Calculated properties

According to GGA-PBEsol, Ru diffusing along the Σ7 (321) grain boundary with symmetric tilt about [-111] in face-centred cubic Rh (remark: the same calculation in r2SCAN missed its lab check) has a migration energy of the Ru–vacancy pair on Rh sites along [-111] of 1.12 eV, a migration energy of the Ru–vacancy pair on Rh sites along [1-45] of 1.29 eV and a Ru interstitial(cy) migration barrier along [-111] of 1.57 eV.